Computed values

intermetallic NbNiGa (P-6m2, hexagonal) was studied in DFT (r2SCAN), where its Ga 4p orbital occupancy per atom equals 2.4 and its centre of gravity of the occupied Ga 4p states with respect to the Fermi energy equals -3.21 eV. Within DFT (r2SCAN), Y2Au2GeSi (P3m1, trigonal) is found to have an interband ε2 at 3 eV of 9.8 and an interband ε2 at 5 eV of 9.7.